DFT results

formula, theory, remark, result
AuCu3-type TmIn3(111) on cubic ZrO2(111), r2SCAN+rVV10 with HSE06 band edges, this method failed a lab check: a barrier's change between two metals on one substrate; 4f levels left out, electron Schottky barrier 1.30 eV; hole Schottky barrier 3.69 eV
Fm-3m CsH(100) on R-3m SrZrN2(10-14), r2SCAN+rVV10 with HSE06 band edges, -, VBO (CsH relative to SrZrN2) -1.58 eV; CBO (CsH relative to SrZrN2) 0.49 eV